Computed values

formula, system, method, remark, "energy difference from the polar Pca2_1 film, E − E_film(Pca2_1) [meV per formula unit]"
non-polar orthorhombic (Pbcn) HfO2 with La on 6.25% of the cation sites and compensating vacancies on 1.56% of the O sites, "clamped to the polar phase's (111) plane at +2% biaxial strain, in its own lowest orientation, one quasi-random Hf30La2O63 cell", DFT-PBEsol, not checked against measurements, 43.4
antipolar orthorhombic (Pbca) Hf0.5Zr0.5O2, "clamped to the polar phase's (101) plane at +2% biaxial strain, in its own lowest orientation, one quasi-random Hf16Zr16O64 cell", r2SCAN+rVV10, not checked against measurements, -7.9
polar orthorhombic (Pca21) ZrO2 with Ga on 12.5% of the cation sites and compensating vacancies on 3.12% of the O sites, "clamped to the polar phase's (111) plane at 0% biaxial strain, in its own lowest orientation, one quasi-random Zr28Ga4O62 cell", DFT-r2SCAN, not checked against measurements; the polar phase is strongly distorted; the best-oriented polar phase is strongly distorted, -2.0
polar orthorhombic (Pca21) Hf0.5Zr0.5O2 with Y on 12.5% of the cation sites and compensating vacancies on 3.12% of the O sites, "clamped to the polar phase's (111) plane at 0% biaxial strain, in its own lowest orientation, one quasi-random Hf14Zr14Y4O62 cell", DFT (LDA), not checked against measurements, 0.0
"Ca-substituted Pbca HfO2 (antipolar orthorhombic), Ca/(all cations) = 6.25%, compensating O vacancy site fraction = 3.12%", "clamped to the polar phase's (111) plane at +2% biaxial strain, in its own lowest orientation, one quasi-random Hf30Ca2O62 cell", r2SCAN+rVV10, not checked against measurements, -11.4
antipolar orthorhombic (Pbca) Hf0.5Zr0.5O2 with uncompensated vacancies on 3.12% of the O sites, "clamped to the polar phase's (001) plane at -2% biaxial strain, in its own lowest orientation, one quasi-random Hf16Zr16O62 cell", DFT-PBEsol, not checked against measurements, -41.8
t-ZrO2:Nd (P42/nmc) with 6.25% Nd on the cation sublattice and 1.56% charge-compensating V_O on the O sublattice, "clamped to the polar phase's (001) plane at 0% biaxial strain, in its own lowest orientation, one quasi-random Zr30Nd2O63 cell", HSE06 on r2SCAN+rVV10 geometries, the same calculation in r2SCAN+rVV10 missed its lab check, 11.4
antipolar orthorhombic (Pbca) ZrO2, "clamped to the polar phase's (011) plane at +2% biaxial strain, in its own lowest orientation", HSE06 on r2SCAN+rVV10 geometries, not checked against measurements, 9.5
"Al,Ta co-doped antipolar orthorhombic Pbca HfO2 with 6.25% Al and 6.25% Ta on the cation sites", "clamped to the polar phase's (001) plane at -2% biaxial strain, in its own lowest orientation, one quasi-random Hf28Al2Ta2O64 cell", DFT-PBEsol, not checked against measurements, -17.3
"oxygen-deficient m-Hf0.5Zr0.5O2, S.G. P21/c, 1.56% of the oxygen sublattice vacant without charge compensation", "clamped to the polar phase's (001) plane at +2% biaxial strain, in its own lowest orientation, one quasi-random Hf16Zr16O63 cell", r2SCAN+rVV10, not checked against measurements, -63.2
antipolar orthorhombic (Pbca) Hf0.5Zr0.5O2 with Ba on 3.12% of the cation sites and compensating vacancies on 1.56% of the O sites, "clamped to the polar phase's (001) plane at -2% biaxial strain, in its own lowest orientation, one quasi-random Zr16Hf15BaO63 cell", r2SCAN+rVV10, not checked against measurements, -46.2
"La,Ta co-doped antipolar orthorhombic Pbca ZrO2 with 6.25% La and 6.25% Ta on the cation sites", "clamped to the polar phase's (001) plane at +2% biaxial strain, in its own lowest orientation, one quasi-random Zr28La2Ta2O64 cell", DFT (LDA), not checked against measurements, -17.9
"vacancy-compensated Lu-doped Pca2₁ ZrO2, Lu on 6.25% of cation sites and vacancies on 1.56% of O sites", "clamped to the polar phase's (111) plane at 0% biaxial strain, in its own lowest orientation, one quasi-random Zr30Lu2O63 cell", DFT (LDA), not checked against measurements, 0.0
t-Hf0.5Zr0.5O2:Gd (P42/nmc) with 12.5% Gd on the cation sublattice and 3.12% charge-compensating V_O on the O sublattice, "clamped to the polar phase's (111) plane at -2% biaxial strain, in its own lowest orientation, one quasi-random Hf14Zr14Gd4O62 cell", DFT-r2SCAN, "the same calculation in r2SCAN+rVV10 missed its lab check; the tetragonal cell is distorted, and is tetragonal only on average; nearer to cubic than to tetragonal", -30.9
"Pca2₁ ZrO2:N (3.12% anion-site substitution, 1.56% of O sites vacant for charge compensation)", "clamped to the polar phase's (001) plane at +2% biaxial strain, in its own lowest orientation, Zr32O61N2 cell", r2SCAN+rVV10, not checked against measurements, -15.1
"vacancy-compensated Sc-doped Pca2₁ ZrO2, Sc on 12.5% of cation sites and vacancies on 3.12% of O sites", "clamped to the polar phase's (001) plane at 0% biaxial strain, in its own lowest orientation, one quasi-random Zr28Sc4O62 cell", HSE06 on r2SCAN+rVV10 geometries, not checked against measurements, 0.0
tetragonal (P42/nmc) Hf0.5Zr0.5O2 with Ca on 6.25% of the cation sites and compensating vacancies on 3.12% of the O sites, "clamped to the polar phase's (001) plane at -2% biaxial strain, in its own lowest orientation, one quasi-random Hf15Zr15Ca2O62 cell", r2SCAN+rVV10, "this method missed its lab check; the tetragonal cell is distorted, and is tetragonal only on average", -22.3
polar orthorhombic (Pca21) ZrO2 with Y on 6.25% of the cation sites and Nb on 6.25% of the cation sites, "clamped to the polar phase's (001) plane at +2% biaxial strain, in its own lowest orientation, one quasi-random Zr28Y2Nb2O64 cell", DFT-PBEsol, not checked against measurements, -9.9
"Al,Ta co-doped antipolar orthorhombic Pbca Hf0.5Zr0.5O2 with 6.25% Al and 6.25% Ta on the cation sites", "clamped to the polar phase's (001) plane at 0% biaxial strain, in its own lowest orientation, one quasi-random Hf14Zr14Al2Ta2O64 cell", r2SCAN+rVV10, not checked against measurements, 10.8
polar orthorhombic (Pca21) ZrO2 with Ce on 12.5% of the cation sites, "clamped to the polar phase's (111) plane at +2% biaxial strain, in its own lowest orientation, one quasi-random Zr28Ce4O64 cell", r2SCAN+rVV10, not checked against measurements, 0.0
HfO2:Gd (6.25 cat%) in the monoclinic P21/c phase with compensating V_O on 1.56% of sites, "clamped to the polar phase's (111) plane at +2% biaxial strain, in its own lowest orientation, one quasi-random Hf30Gd2O63 cell", r2SCAN+rVV10, not checked against measurements, 2.9
Ti-doped tetragonal ZrO2 (P42/nmc) with 12.5% of the cation sites substituted, "clamped to the polar phase's (001) plane at 0% biaxial strain, in its own lowest orientation, one quasi-random Zr28Ti4O64 cell", DFT (LDA), the same calculation in r2SCAN+rVV10 missed its lab check, 10.3